With HSE06, we obtain for the (110) face of cubic Mn2IrSi (space group F-43m, #216) (4.1 Å slab) a vacuum work function of 3.98 eV.
With HSE06, we obtain for the (100) face of tetragonal PtZn3 (space group I4/mmm, #139) (5.6 Å slab) a vacuum work function of 4.44 eV.
Calculations on the (100) face of tetragonal SrFeB (space group P4/nmm, #129) (3.7 Å slab) with PBEsol yield a vacuum work function of 3.47 eV.
With PBEsol, we obtain for the (100) face of tetragonal Ga2BAs3 (space group I-4m2, #119) (5.6 Å slab) (remark: doubtful) a vacuum work function of 4.96 eV.
Calculations on the (100) face of monoclinic Pt2AuAg8 (space group C2/m, #12) (21.0 Å slab) with WC yield a vacuum work function of 4.93 eV.
Calculations on the (001) face of tetragonal TiAl8 (space group I4/mmm, #139) (7.8 Å slab) with PBEsol yield a vacuum work function of 4.32 eV.
With r2SCAN, we obtain for the (100) face of tetragonal Ca4YSe5 (space group I4/m, #87) (9.2 Å slab) a vacuum work function of 2.22 eV.
Calculations on the (10-10) face of hexagonal Mg3RhCu2In3 (space group P-62m, #189) (19.7 Å slab) with HSE06 yield a vacuum work function of 4.08 eV.
Calculations on the (100) face of tetragonal BaZnAlSi2 (space group I-4m2, #119) (8.9 Å slab) with r²SCAN+SOC yield a vacuum work function of 3.41 eV.
With r2SCAN, we obtain for the (110) face of tetragonal Ti2Pt2InBi (space group I-42d, #122) (8.8 Å slab) a vacuum work function of 4.12 eV.
With HSEsol, we obtain for a two-dimensional structure of monoclinic HfVS2Se2 (space group Cm, #8) (thickness of 2 layers) (remark: doubtful) a vacuum work function of 6.25 eV.
With PBEsol, we obtain for the (100) face of monoclinic Ni5Ge (space group C2/m, #12) (11.0 Å slab) a vacuum work function of 4.62 eV.
Calculations on the (11-20) surface of SrAuAg2 (space group R3m) (4.7 Å film) with HSE06 yield a vacuum work function of 3.87 eV.
Calculations on the (10-10) face of hexagonal MgPt2Ga (space group P6_3/mmc, #194) (11.0 Å slab) with PBEsol yield a vacuum work function of 4.54 eV.
With HSE06, we obtain for the (100) face of tetragonal CaRuNiGa2 (space group I-4m2, #119) (8.3 Å slab) a vacuum work function of 3.85 eV.
With r2SCAN, we obtain for the (100) face of tetragonal CaZrIr2Al (space group I-4m2, #119) (4.2 Å slab) a vacuum work function of 3.38 eV.
With LDA, we obtain for an antimony-for-tin substitution in a sheet of stannic oxide (SnO2) (1 out of 12) (remark: doubtful) a vacuum work function of 5.62 eV.
Calculations on the (100) face of orthorhombic Cu2ZnAl2 (space group Pmmn, #59) (8.1 Å slab) with r²SCAN+rVV10 yield a vacuum work function of 4.68 eV.
Calculations on a (001) film of NbRh (about 11 Å thick, with Ta for the outermost Nb) with PBEsol yield a vacuum work function of 4.56 eV.
Calculations on the (100) face of tetragonal In2GaTe2Se (space group I4mm, #107) (8.4 Å slab) with r2SCAN yield a vacuum work function of 4.59 eV.
With PBEsol, we obtain for the (101) surface of Mg5Y (space group P4/mmm) (10.0 Å film) a vacuum work function of 3.65 eV.
Calculations on the (110) surface of MgScAu2 (space group Fm-3m) (7.0 Å film) with HSE06 yield a vacuum work function of 3.76 eV.
With r²SCAN+SOC, we obtain for the (101) surface of Zr4CoGa (space group P4/mcc) (6.2 Å film) a vacuum work function of 3.66 eV.
Calculations on a two-dimensional structure of rhombohedral AgSb2Te4 (space group R-3m, #166) (layer number N = 1) with HSE06+D3(BJ) (remark: doubtful) yield a vacuum work function of 4.99 eV.